{"compound": "CaPdCdGa2", "space_group": "P4/nmm", "method": "DFT (PBEsol)", "mean atomic volume [Å3/atom]": 20}
{"compound": "Hg3S2Se", "space_group": "P-3m1", "method": "DFT (PBEsol)", "mean atomic volume [Å3/atom]": 21}